## AlN, pair made of the N self-interstitial and the N self-interstitial, charge state +1, C1 symmetry
PBEsol at r2SCAN's lattice results
mean nitrogen–nitrogen neighbour distance (2 neighbours) for the other N atom of the defect: 1.377 angstrom
mean nitrogen-nitrogen distance to 2 neighbours for one of the two nitrogen atoms of the defect: 1.378 angstrom